Compound, Case, Functional, Mean vanadium–carboxyl oxygen bond length [angstrom], Average V–N(amine) bond length [angstrom], V–oxo bond length (avg.) [angstrom], d_avg(V–OH) [angstrom], Number of hydrogen bonds accepted from the solute by outer-shell water molecules, Number of H-bonds accepted from outer-shell waters
[VO2(C2H4NO2)(OH)]⁻ in aqueous solution, "trigonal bipyramidal, singlet, ligand bound by 1 amine N and 1 carboxyl O; ligand, in any protonation state: glycinate", B3LYP-D4/C-PCM with 12 explicit outer waters, 2.040, 2.138, 1.633, 1.875, 3, 8